Calculated properties

Crystal & Case & Method & Remark & Net spin on all the Hf atoms [electrons] & Net spin on all the O atoms [electrons] & Net spin on all the Zr atoms [electrons] \\
\hline
ferroelectric orthorhombic HfO$_{2}$ & Zr–vacancy defect pair (Zr$_{\mathrm{Hf}}$–Va$_{\mathrm{O}}$), charge -1, spin 1/2, on the O site with 4 Hf at a mean 2.18 Å, about C1 symmetry & HSE06 & the electron may be partly the host's own & 0.34 & 0.28 & 0.38 \\